First-principles data

NiPt2Fe (No. 123) by r2SCAN+rVV10 → density of electronic states g(E) within roughly 0.4 eV on either side of the Fermi level 0.630 states/eV per atom, spin polarisation near the Fermi level -57.28 %, largest atomic spin magnetic moment 3.486 Bohr magnetons